Computed values

Compound	Space group	Case	Functional	Theoretical smallest direct gap [eV]
LaYO3 (lanthanum yttrium oxide)	P3m1	+2.4% biaxial strain parallel to (0001)	HSE06@PBE	6.053